GGA-PBEsol gives InN₆Y₅ (No. 12) a calculated smallest direct gap of 1.289 eV.

HSE06@PBE gives AgNa₃S₂ (No. 72) ((001) in-plane biaxial strain of +1%, no out-of-plane cell relaxation) a calculated smallest direct gap of 3.570 eV.

PET-OMAD-S (machine-learned potential) gives AgPtRh₃ (No. 160) a volume of 14.4 Å³ per atom.

GGA-PBE gives AlGaO₃ (No. 155) (remark: doubtful: it includes the strain energy of another functional's geometry) a formation energy of -2.37 eV per atom.